{"formula": "H at an interstitial site in low-density amorphous InGaZnO4, ρ = 4.75 g cm⁻³", "case": "average over sites", "xc": "HSE06 (relaxed in HSE06)", "remark": "a learned potential made the glass; not checked against measurements; in r2SCAN it would probably ionise first at some sites", "easiest single-hop barrier for hydrogen migration among the metal cations, charge state -1 [eV]": 0.70}